- baddeleyite-type HfO2, substitutional F impurity at the O site paired with H in an interstitial position (F_O–H_i), 3-fold Hf-coordinated O site, mean distance 2.08 Å, total magnetic moment 1 μB for q = +1 and 0 μB for q = 0, metastable configuration for q = +1: DD-r²SCAN (remark: one charge is never the lowest (negative U); one vibration describes it poorly; such values missed their lab check) Huang Rhys factor (charge +1, from the geometry of charge 0) 50, effective phonon energy (charge +1, along the +1/0 configuration coordinate) 32 meV, Huang Rhys factor (charge 0, from the geometry of charge +1) 48, effective phonon energy (charge 0, along the +1/0 configuration coordinate) 47 meV, emission width at 0 K (electron capture at charge +1) 0.66 eV
- α-quartz O2Si (P3221), K in an interstitial position (K_i), net magnetization 0 μB (q = +1), 1 μB (q = 0): DD-r²SCAN (remark: one charge is never the lowest (negative U); one vibration describes it poorly; from an extrapolated curve; such values missed their lab check) Huang Rhys factor (charge 0, from the geometry of charge +1) 160